First-principles data

Mg/Ge co-substituted wurtzite AlN with cation-site fractions of 12.5% Mg and 12.5% Ge, zero pressure, single Al36Mg6Ge6N48 SQS realization, uniform (no nucleation or domain walls) switching through the layered hexagonal structure
functional: r2SCAN meta-GGA
remark: the same calculation in r2SCAN+rVV10 missed its lab check; real films switch at far lower fields
ideal coercive field from the steepest point of the switching energy profile, forward: 32.8 MV/cm
intrinsic coercive field from max. dE/dP along the path, backward switching: 32.2 MV/cm

hexagonal La2O3 in P-3m1, Y_La–Hf_La center, charge 0, spin 1/2, about C1 symmetry, nucleus: Hf with 6 O at 2.10 to 2.16 Å, part of the defect, 3.78 Å from the atom with the most spin
functional: DD-PBE0 on HSE06 geometries
site spin magnetisation (Voronoi-cell integration): 0.003 electrons

AlN (P63mc) with Tl on 2.78% of the Al sites (1.3×10²¹ cm⁻³), periodic array of neutral dopants, at the undoped r2SCAN lattice, no spin-orbit coupling
functional: HSE06 on r2SCAN geometries
remark: not checked against measurements
electron–dopant scattering potential (rms matrix element × cell volume) for states 0.63 Å⁻¹ apart and 0.80 eV from the band edge: 48 eV Å³

monoclinic HfO2, Cu_i–Sn_Hf center, ground-state configuration in each charge state
functional: r2SCAN meta-GGA
remark: not checked against measurements
(2+/+) defect level above the top of the valence band: 1.72 eV
shift per unit pressure of the (+2/+1) defect level measured from the valence band edge, ET − EV: -1 meV/GPa
pressure coefficient of the (+2/+1) transition level relative to the conduction band, as depth below the CBM: 7 meV/GPa

Ta(CH2)(CH3)* on the N-terminated ε-TaN(10-11) surface
functional: optB88-vdW//rev-vdW-DF2
remark: the same calculation in rev-vdW-DF2 missed its lab check; some starts fell apart, so it may be short-lived
E_f [reference phases: Ta(s), CH4(g), H2(g)]: 0.62 eV

ordered In0.25Al0.75As in P-43m, Re_Al center, ordered alloy
functional: r2SCAN with HSE06 band edges
remark: such peaks were too low in GaN
Eem (radiative e⁻ capture, initial charge +1): 1.25 eV

amorphous Ga-Zn mixed oxide with a molar Ga-to-Zn ratio of 1:1, Zn atom (with a share of the trapped electrons; neighbours O at 1.92, 2.04 and 2.14 Å; nearest metal Ga at 2.35 Å; 2.36 Å from the defect) at an O vacancy holding one H (charge -1; as H on metal; the missing O was bonded to 2 Ga and 1 Zn; nearest metals Ga at 1.8 Å, Ga at 1.8 Å, Zn at 2.4 Å, Zn at 3.0 Å and Zn at 3.3 Å)
functional: r2SCAN meta-GGA
remark: not checked against measurements; a learned potential made the glass; metals trap two of the electrons; without the cell's charged background, about 0.2 eV higher per unit of positive charge; with the core hole its sign may differ
Zn 1s binding energy shift in the initial-state approximation, relative to the Zn mean in the pristine film: 0.47 eV
defect-induced initial-state shift in the Zn 1s binding energy of the same atom: 0.38 eV

diamond cubic Si in Fd-3m, Ge_Si–Au_Si center, N↑ − N↓ equivalent to 2 μB at q = +1 and 3 μB at q = 0
functional: HSE06 hybrid DFT
remark: the spin is unsure; such energies were too low in their lab check
photon energy of vertical emission on electron capture at charge +1, if radiative: 0.79 eV
E_opt (vertical), electron photoionization to the conduction band from charge 0: 0.99 eV
vertical emission energy for radiative capture of a hole by the defect in charge state 0: 0.15 eV
E_abs for hole photoemission to the valence band from q = +1 (vertical): 0.35 eV

α-In2Se3-structured Al2O3 single layer, whole-cell coherent switching, frozen lattice
functional: DFT-LDA
remark: not checked against measurements
ferroelectric switching energy barrier: 54.92 meV per 5-atom cell

4H-SiC in P63mc, Be_C center, 4H polytype, charge +3, spin 1/2, on the quasi-cubic site of C, about C1 symmetry, nucleus: C with 4 Si at 1.85 to 1.89 Å, 1.85 Å from the atom with the most spin
functional: HSE06 hybrid DFT
smallest-magnitude principal component of the carbon-13 HFC tensor: 14.9 MHz
intermediate-magnitude principal value of the ¹³C hyperfine tensor: 15.4 MHz
¹³C hyperfine principal value Azz (largest in magnitude): 27.5 MHz
core-polarization correction to the ¹³C Fermi-contact hyperfine coupling: -3.71 MHz

SiH2SiH2SiH2(ads) → SiH2SiH2(ads) + SiH2(ads) on Mo5Si3(110) with Si termination
functional: rev-vdW-DF2
remark: this method missed its lab check; the saddle has no imaginary mode on a rigid slab
reaction barrier measured from the adsorbed reactant: 0.85 eV

amorphous Ga-Zn mixed oxide with a molar Ga-to-Zn ratio of 2:1, O atom (bonded to 1 Ga and 2 Zn; 3.90 Å from the defect) at interstitial H (charge -1; as H on metal; nearest metals Ga at 1.6 Å, Zn at 1.8 Å, Ga at 3.0 Å, Ga at 3.1 Å and Ga at 3.2 Å)
functional: r2SCAN meta-GGA
remark: such values missed their lab check; a learned potential made the glass; usually not the lowest form at this charge; includes a lasting rearrangement of the glass
C_Q(¹⁷O): 3.79 MHz
EFG asymmetry parameter η: 0.13